| formula | case | functional | remark | result |
|---|---|---|---|---|
| Ba-substituted perovskite SrTiO3 (3 Ba on Sr sites per 4 formula units) | lowest arrangement found, (110) film at 0% biaxial strain, space group Pm, pseudocubic axes a ≤ b | PBEsol on r2SCAN+rVV10 geometries | not checked against measurements; for one orientation of the dopants | average barium Born charge along a 2.78 e; average Born effective charge of Ba along the b axis 2.78 e; mean cc component of the Born effective charge tensor of Ba 2.77 e; average strontium Born charge along a 2.60 e; average Born effective charge of Sr along the b axis 2.60 e; mean cc component of the Born effective charge tensor of Sr 2.61 e |
| perovskite BaTiO3 supercell of 8 formula units with 2 Ti replaced by Nb and 1 Ba removed | stress-free monoclinic Cm phase, most stable ordering found, pseudocubic frame with a ≤ b ≤ c | PBEsol on r2SCAN+rVV10 geometries | not checked against measurements | average barium Born charge along a 2.76 e; average Born effective charge of Ba along the b axis 2.76 e; mean cc component of the Born effective charge tensor of Ba 2.78 e; average niobium Born charge along a 7.63 e; average Born effective charge of Nb along the b axis 7.63 e; mean cc component of the Born effective charge tensor of Nb 7.90 e |
| rocksalt BaO | stress-free, space group Fm-3m, pseudocubic axes a ≤ b ≤ c | PBEsol on r2SCAN+rVV10 geometries | not checked against measurements | average barium Born charge along a 2.76 e; average Born effective charge of Ba along the b axis 2.76 e; mean cc component of the Born effective charge tensor of Ba 2.76 e; average oxygen Born charge along a -2.76 e; average Born effective charge of O along the b axis -2.76 e; mean cc component of the Born effective charge tensor of O -2.76 e |